Sc2Ge (space group P4/nmm), (101) surface, 10.6 Å film / DFT-LDA (remark: doubtful: it includes the strain energy of another functional's geometry) / specific surface energy: 1.66 J/m²
AlSiP3 (space group Pnma), (001) surface, 6.1 Å film / SOGGA / specific surface energy: 0.52 J/m²
La₂GaAl₅(010) slab (space group Amm2, No. 38), 16.5 Å film / r2SCAN meta-GGA / specific surface energy: 1.20 J/m²
CaMnRhP₂(100) slab (space group I4̄m2, No. 119), 5.9 Å film / GGA-PBEsol (remark: doubtful) / specific surface energy: 1.72 J/m²
Sr2Sn (space group Pnma), (001) surface, 5.0 Å film / GGA-PBEsol / specific surface energy: 0.51 J/m²
TiVRuSn(110) slab (space group F4̄3m, No. 216), 6.7 Å film / DFT-LDA (remark: doubtful: it includes the strain energy of another functional's geometry) / specific surface energy: 2.08 J/m²
CsKC₂(010) slab (space group Pnma, No. 62), 11.7 Å film / r2SCAN meta-GGA / specific surface energy: 0.29 J/m²
LiCaCoH6 (space group F-43m), (110) surface, 4.7 Å film / r2SCAN meta-GGA / specific surface energy: 0.60 J/m²
Zr₅CN₄(010) slab (space group Immm, No. 71), 9.1 Å film / PET-OMAD-S (machine-learned potential) / specific surface energy: 1.47 J/m²
VAlO₃(110) slab (space group P2₁/m, No. 11), 10.4 Å film / SCAN+rVV10 (remark: not the ground state; doubtful: it includes the strain energy of another functional's geometry) / specific surface energy: 1.37 J/m²
BaTeSe (space group Imm2), (100) surface, 8.7 Å film / GGA-PBEsol / specific surface energy: 0.46 J/m²
Zr₃Ti₂N₅(010) slab (space group Immm, No. 71), 8.9 Å film / r2SCAN meta-GGA / specific surface energy: 1.50 J/m²
CuAu₅Sn₄(110) slab (space group I4, No. 79), 11.8 Å film / N12 (remark: doubtful: it includes the strain energy of another functional's geometry) / specific surface energy: 0.46 J/m²
NiSbS (space group P213), (001) surface, 8.8 Å film / r2SCAN meta-GGA / specific surface energy: 0.50 J/m²
LaAg₂Zn₂(100) slab (space group I4/mmm, No. 139), 8.5 Å film / HSE06 hybrid DFT (remark: doubtful: it includes the strain energy of another functional's geometry) / specific surface energy: 0.85 J/m²
BaHg₂(110) slab (space group Imma, No. 74), 6.5 Å film / r2SCAN meta-GGA / specific surface energy: 0.58 J/m²